DFT results

Formula; Functional; Remark; Result
gas-phase reaction InMe2(NMe2) → InHMe2 + MeN=CH2; ωB97M(2)//PBE0-D3(BJ); not checked against measurements; reaction enthalpy at 298 K 115.7 kJ mol⁻¹
the gas-phase protolysis TaCl5 + H2O2 → Ta(OOH)Cl4 + HCl; r2SCAN-D4//ωB97X-D3(BJ); the same calculation in ωB97M-V missed its lab check on transition metals' reaction enthalpies; enthalpy of reaction at 298 K -25.6 kJ mol⁻¹
gas-phase reaction Hf(NMe2)3(O2CH) → HfH(NMe2)3 + CO2; ωB97M(2)//PBE0-D3(BJ); not checked against measurements; reaction enthalpy at 298 K 177.6 kJ mol⁻¹
gas-phase reaction AlH2(OtBu) → AlH2(OH) + Me2C=CH2; CCSD(T)//PBE0-D3(BJ); not checked against measurements; reaction enthalpy at 298 K 54.4 kJ mol⁻¹
the gas-phase ligand exchange BBr3 + AlCl3 → BBr2Cl + AlBrCl2; PW6B95-D3(BJ)//ωB97X-D3(BJ); not checked against measurements; enthalpy of reaction at 298 K -10.1 kJ mol⁻¹
the gas-phase ligand exchange Si(OCH3)4 + BH3 → SiH(OCH3)3 + BH2OCH3; ωB97M-V//ωB97X-D3(BJ); not checked against measurements; "enthalpy of reaction at 298 K -32.9 kJ mol⁻¹; Gibbs free energy change for the reaction at 100 °C and 1 bar -46.1 kJ mol⁻¹; Gibbs free energy change for the reaction at 200 °C and 1 bar -49.9 kJ mol⁻¹; Gibbs free energy change for the reaction at 300 °C and 1 bar -53.7 kJ mol⁻¹; Gibbs free energy change for the reaction at 400 °C and 1 bar -57.6 kJ mol⁻¹"
the gas-phase reaction WOF → WF + O; r2SCAN-D4//PBE0-D3(BJ); not checked against measurements; reaction enthalpy at 298 K 750.1 kJ mol⁻¹
gas-phase reaction Zr(MeCp)2Me(OMe) + HF → Zr(MeCp)MeF(OMe) + MeCpH; PBE0-D3(BJ); not checked against measurements; "reaction enthalpy at 298 K -28.9 kJ mol⁻¹; reaction entropy at 298 K and 1 bar 69 J/(mol K)"